## Ti3Co2NiSi3 [Cm]
SevenNet-0 (machine-learned potential) results
remark: without LO-TO splitting
highest optical phonon frequency at Γ: 352 cm-1

## tetragonal Hg3SeTe2 [I-4m2], at p = 4 GPa
Stillinger-Weber (force field) results
remark: without LO-TO splitting
highest optical phonon frequency at Γ: 219 cm-1

## PbGeAs2O8 [C2/m]
DFT-PBEsol results
remark: without LO-TO splitting
highest optical phonon frequency at Γ: 903 cm-1

## monoclinic Al2WTi2 [C2/m]
EAM (force field) results
remark: doubtful: it relaxed to a cell whose proportions differ from the given one's by over 8%; without LO-TO splitting
highest optical phonon frequency at Γ: 283 cm-1